compound & symmetry & system & functional & remark & result \\
\hline
HfY4N5 & I4 & (1 1 0)-oriented surface, terminated by Y over N & r2SCAN meta-GGA & - & tensile surface stress averaged over directions 1.7 N/m \\
HfZrO4 & Pc & Si on Hf's site next to interstitial O, an ordered alloy & HSE06 hybrid DFT & some electrons of Si_Hf–O_i(-4) may be the host's own; Si_Hf–O_i(-4) may not be converged; some electrons of Si_Hf(-2) may be the host's own & binding energy (positive if they attract) (Fermi level at the conduction band's bottom) 0.30 eV \\
InGa2Sb3 & Cc & Sb on In's site & r2SCAN+rVV10 with HSE06 band edges & further charges may be stable & zero phonon line (electron capture at charge +2) 0.41 eV; relaxation energy (electron capture at charge +2) 0.13 eV; mean phonon energy (electron capture at charge +2) 17 meV; lower bound on the Huang Rhys factor (electron capture at charge +2) 8.0; classical barrier to nonradiative capture (electron capture at charge +2) 0.14 eV; emission peak if radiative (electron capture at charge +2) 0.28 eV \\
ordered BeSn0.5Si0.5As2 & I-4 & As-site O (OAs), in the growth that favours it most & r2SCAN with HSE06 band edges & - & formation energy with Fermi level at valence band top (charge +1) 3.09 eV; formation energy with Fermi level at valence band top (charge 0) 3.37 eV; formation energy with Fermi level at valence band top (charge -1) 4.00 eV \\